DFT results

When ZrRhGa (Pnma) is calculated with PBEsol, the ρ is 8.77 g/cm^3 and the total density of states (TDOS) at E$_F$ is 0.52 per eV per atom.
We ran r2SCAN on CrRhSb (Pnma) and found that its ρ is 8.65 g/cm^3, its cohesive energy E$_c$ is 4.07 eV atom⁻¹ and its total density of states (TDOS) at E$_F$ is 0.303 per eV per atom.
When La$_3$C$_2$N$_2$ (C2/m) is calculated with r2SCAN+rVV10, the ρ is 6.25 g/cm^3, the cohesive energy E$_c$ is 6.40 eV atom⁻¹ and the total density of states (TDOS) at E$_F$ is 0.27 per eV per atom.
In the lab, PrGaO3 (perovskite, Pnma) shows a density of 7.399 g/cm³ (from unit-cell volume). When praseodymium gallate (R$\bar{3}$c) is calculated with r2SCAN, the ρ is 7.38 g/cm^3 and the energy above the lowest-energy combination of other phases is 7 meV atom⁻¹.
When Ba$_2$Pt (Pnnm) is calculated with PBE, the ρ is 5.92 g/cm^3, the energy above the lowest-energy combination of other phases is -49 meV atom⁻¹, the cohesive energy E$_c$ is 3.77 eV atom⁻¹ and the total density of states (TDOS) at E$_F$ is 0.37 per eV per atom.
When Sr$_2$Rh$_5$B$_4$ (Fmmm) is calculated with r2SCAN, the ρ is 7.76 g/cm^3, the energy above the lowest-energy combination of other phases is 1 meV atom⁻¹, the cohesive energy E$_c$ is 5.69 eV atom⁻¹ and the total density of states (TDOS) at E$_F$ is 0.41 per eV per atom.
When Li$_2$PtSb (F$\bar{4}$3m) is calculated with r2SCAN+rVV10, the ρ is 8.85 g/cm^3, the energy above the lowest-energy combination of other phases is -24 meV atom⁻¹, the cohesive energy E$_c$ is 3.75 eV atom⁻¹ and the total density of states (TDOS) at E$_F$ is 0.30 per eV per atom.
When CaRu (P4/mmm) is calculated with r2SCAN+rVV10, the ρ is 5.99 g/cm^3, the cohesive energy E$_c$ is 3.91 eV atom⁻¹ and the total density of states (TDOS) at E$_F$ is 0.556 per eV per atom.
When K$_3$Bi$_4$Te$_8$ (P$\bar{3}$m1) is calculated with r2SCAN, the ρ is 5.94 g/cm^3, the energy above the lowest-energy combination of other phases is 48 meV atom⁻¹, the cohesive energy E$_c$ is 2.57 eV atom⁻¹ and the total density of states (TDOS) at E$_F$ is 0.48 per eV per atom.
When Ba3Si4H2 (R-3m) is calculated with r2SCAN+rVV10, the ρ is 4.15 g/cm^3, the cohesive energy E$_c$ is 3.88 eV atom⁻¹ and the total density of states (TDOS) at E$_F$ is 0.162 per eV per atom.
We ran r2SCAN on PrScGe (I4/mmm) and found that its ρ is 5.66 g/cm^3, its energy above the lowest-energy combination of other phases is -45 meV atom⁻¹ and its total density of states (TDOS) at E$_F$ is 0.48 per eV per atom.
When GaRhCl$_6$ (C2/c) is calculated with r2SCAN, the ρ is 3.47 g/cm^3, the energy above the lowest-energy combination of other phases is 15 meV atom⁻¹ and the cohesive energy E$_c$ is 3.07 eV atom⁻¹.
When NdSmNi$_4$Si$_4$ (P4/mmm) is calculated with r2SCAN, the ρ is 6.90 g/cm^3, the energy above the lowest-energy combination of other phases is 0 meV atom⁻¹ and the total density of states (TDOS) at E$_F$ is 0.57 per eV per atom.
We ran r2SCAN on Ti$_5$Si$_2$C$_4$ (P$\bar{3}$m1) (spin-restricted) and found that its ρ is 4.50 g/cm^3, its cohesive energy E$_c$ is 6.49 eV atom⁻¹ and its total density of states (TDOS) at E$_F$ is 0.211 per eV per atom.
We ran r2SCAN on NaMgAsO$_4$ (Pnma) and found that its ρ is 3.80 g/cm^3, its energy above the lowest-energy combination of other phases is 12 meV atom⁻¹ and its cohesive energy E$_c$ is 4.54 eV atom⁻¹.
When Ir$_4$Cu$_2$B$_3$ (Immm) is calculated with r2SCAN, the ρ is 14.77 g/cm^3, the energy above the lowest-energy combination of other phases is 48 meV atom⁻¹, the cohesive energy E$_c$ is 6.24 eV atom⁻¹ and the total density of states (TDOS) at E$_F$ is 0.26 per eV per atom.
We ran r2SCAN+rVV10 on Ba$_3$NiGa (P$\bar{6}$m2) and found that its ρ is 4.44 g/cm^3 and its cohesive energy E$_c$ is 3.08 eV atom⁻¹.
We ran r2SCAN on Heusler Co$_2$VGa and found that its ρ is 8.47 g/cm^3, its energy above the lowest-energy combination of other phases is -101 meV atom⁻¹, its cohesive energy E$_c$ is 4.56 eV atom⁻¹ and its total density of states (TDOS) at E$_F$ is 0.28 per eV per atom.
When TlInCl$_4$ (I$\bar{4}$2m) is calculated with r2SCAN+rVV10, the ρ is 3.97 g/cm^3, the energy above the lowest-energy combination of other phases is 63 meV atom⁻¹ and the cohesive energy E$_c$ is 3.05 eV atom⁻¹.
When YPI (C2/m) is calculated with r2SCAN+rVV10, the ρ is 4.35 g/cm^3, the cohesive energy E$_c$ is 4.51 eV atom⁻¹ and the total density of states (TDOS) at E$_F$ is 0.102 per eV per atom.
When CsNa$_3$U$_4$Mo$_2$O$_{20}$ (P$\bar{1}$) is calculated with r2SCAN+rVV10, the ρ is 5.82 g/cm^3, the energy above the lowest-energy combination of other phases is 6 meV atom⁻¹ and the cohesive energy E$_c$ is 6.06 eV atom⁻¹.
We ran r2SCAN on Ba$_2$Sc$_2$Cu$_7$ (P$\bar{3}$m1) and found that its ρ is 4.88 g/cm^3, its energy above the lowest-energy combination of other phases is 98 meV atom⁻¹ and its cohesive energy E$_c$ is 3.66 eV atom⁻¹.
We ran r2SCAN+rVV10 on SrMo$_2$N$_3$ (Cmmm) and found that its ρ is 6.52 g/cm^3, its energy above the lowest-energy combination of other phases is 313 meV atom⁻¹, its cohesive energy E$_c$ is 5.28 eV atom⁻¹ and its total density of states (TDOS) at E$_F$ is 0.45 per eV per atom.
When SmGa$_2$Al$_2$ (I4/mmm) is calculated with r2SCAN, the ρ is 5.93 g/cm^3, the energy above the lowest-energy combination of other phases is 9 meV atom⁻¹ and the total density of states (TDOS) at E$_F$ is 0.40 per eV per atom.